Computed values

P21/c-phase ZrO2 with 6.25% of cation sites Y, 6.25% of cation sites Sc and 3.12% of O sites vacant to compensate charge, fully relaxed, single Zr28Y2Sc2O62 SQS | r2SCAN meta-GGA (remark: not checked against measurements) | direction-averaged optical permittivity 4.70